Formula & Space group & System & Functional & Result \\
\hline
rhombohedral B2 Ge1 O6 Sr1 & R-3, No. 148 & - & r²SCAN & electronic permittivity by r2SCAN 3.04 \\
Ca2ZrO4 & Pbam & interstitial Cu & the study of a defect (r2SCAN, against HSE06's band edges) & defect's formation energy in mid-gap, under the growth that favours it 2.75 eV; mid-gap cost of interstitial Cu from its element 2.75 eV \\